{"compound": "zincblende CdTe", "space_group": "#216", "system": "Ga–vacancy complex (Ga_Cd–V_Te)", "method": "HSE06 hybrid DFT", "Eb (EF at the VBM, energy cost of separating the pair) [eV]": -0.84, "Eb (EF at midgap, energy cost of separating the pair) [eV]": -0.23, "Eb (EF at the CBM, energy cost of separating the pair) [eV]": 0.72, "Eb (neutral defects, energy cost of separating the pair) [eV]": 0.52}
{"compound": "diamond cubic Si", "space_group": "Fd-3m", "system": "C on Si's site next to interstitial Cu", "method": "HSE06 hybrid DFT", "remark": "C_Si–Cu_i(0) is lower with its parts further apart", "Eb (neutral defects, energy cost of separating the pair) [eV]": -0.04}
{"compound": "rhombohedral AlLaO3", "system": "Hf–Hf complex (Hf_Al–Hf_Al)", "method": "HSE06 hybrid DFT", "Eb (EF at the VBM, energy cost of separating the pair) [eV]": -0.24, "Eb (EF at midgap, energy cost of separating the pair) [eV]": -0.24}
{"compound": "monoclinic HfO2", "space_group": "P21/c", "system": "Mg on Hf's site next to interstitial Cu", "method": "PBE0", "Eb ((Mg_Hf–Cu_i)^{+2} formed from Mg_Hf^{0} + Cu_i^{+2}, energy cost of separating the pair) [eV]": 0.67, "Eb ((Mg_Hf–Cu_i)^{+1} formed from Mg_Hf^{-1} + Cu_i^{+2}, energy cost of separating the pair) [eV]": 2.05, "Eb ((Mg_Hf–Cu_i)^{0} formed from Mg_Hf^{-2} + Cu_i^{+2}, energy cost of separating the pair) [eV]": 1.96, "Eb ((Mg_Hf–Cu_i)^{-1} formed from Mg_Hf^{-2} + Cu_i^{+1}, energy cost of separating the pair) [eV]": 1.22, "Eb ((Mg_Hf–Cu_i)^{-3} formed from Mg_Hf^{-2} + Cu_i^{-1}, energy cost of separating the pair) [eV]": 0.26}
{"compound": "InGaZnO4", "space_group": "P2/m", "system": "Si on Ga's site next to Sn on In's site, an ordered alloy", "method": "PBE0", "Eb ((Si_Ga–Sn_In)^{+2} formed from Si_Ga^{+1} + Sn_In^{+1}, energy cost of separating the pair) [eV]": -0.38}
{"compound": "hafnon (HfO4Si)", "system": "Al–P complex (Al_Si–P_Si)", "method": "HSE06 hybrid DFT", "remark": "Al_Si–P_Si(-4) has rearranged away from the named sites; some electrons of Al_Si–P_Si(-4) may be the host's own; some electrons of P_Si(-5) may be the host's own; P_Si(-5) may not be converged", "Eb (EF at the CBM, energy cost of separating the pair) [eV]": -1.42}
{"compound": "wurtzite OZn", "space_group": "#186", "system": "Si–vacancy complex (Si_Zn–V_Zn)", "method": "HSE06 hybrid DFT", "Eb (EF at the VBM, energy cost of separating the pair) [eV]": 0.51, "Eb (EF at midgap, energy cost of separating the pair) [eV]": 2.14, "Eb (EF at the CBM, energy cost of separating the pair) [eV]": 2.14, "Eb (neutral defects, energy cost of separating the pair) [eV]": 5.37}
{"compound": "zincblende AsGa", "system": "Si–vacancy complex (Si_As–V_Ga)", "method": "HSE06 hybrid DFT", "remark": "Si_As–v_Ga(0) can rearrange into a lower defect; Si_As–v_Ga can rearrange into a lower defect; v_Ga can rearrange into a lower defect", "Eb ((Si_As–V_Ga)^{0} formed from Si_As^{-1} + V_Ga^{0} + h⁺, energy cost of separating the pair) [eV]": 1.20}
{"compound": "bixbyite In2O3", "space_group": "#206", "system": "Si–Sn complex (Si_In–Sn_In)", "method": "HSE06 hybrid DFT", "Eb ((Si_In–Sn_In)^{+2} formed from Si_In^{+1} + Sn_In^{+1}, energy cost of separating the pair) [eV]": -0.26}
{"compound": "wurtzite GaN", "system": "As–Mn complex (As_N–Mn_Ga)", "method": "HSE06 hybrid DFT", "Eb (EF at the VBM, energy cost of separating the pair) [eV]": 0.73, "Eb (EF at midgap, energy cost of separating the pair) [eV]": 0.89, "Eb (EF at the CBM, energy cost of separating the pair) [eV]": 0.01, "Eb (neutral defects, energy cost of separating the pair) [eV]": 0.89}
{"compound": "α-quartz O2Si", "system": "Zr–F complex (Zr_Si–F_i)", "method": "r2SCAN meta-GGA", "remark": "Zr_Si–F_i can rearrange into a lower defect; F_i can rearrange into a lower defect", "Eb ((Zr_Si–F_i)^{0} formed from Zr_Si^{0} + F_i^{0}, energy cost of separating the pair) [eV]": 0.87, "Eb ((Zr_Si–F_i)^{-1} formed from Zr_Si^{0} + F_i^{-1}, energy cost of separating the pair) [eV]": 0.97}
{"compound": "4H-CSi", "system": "As–Ti complex (As_Si–Ti_Si)", "method": "r2SCAN meta-GGA", "Eb ((As_Si–Ti_Si)^{+1} formed from As_Si^{+1} + Ti_Si^{0}, energy cost of separating the pair) [eV]": -0.03, "Eb ((As_Si–Ti_Si)^{0} formed from As_Si^{+1} + Ti_Si^{-1}, energy cost of separating the pair) [eV]": 0.52}